Simulation summary

1. molybdic anhydride-II, orbitals: Mo O: r²SCAN+rVV10 Mo-d weight at the CBM (freestanding layer) 70 %, proportion of oxygen s states at the bottom of the conduction band of a free-standing single layer 0.00 %, relative O-p weight at the conduction band edge of the isolated layer 29 %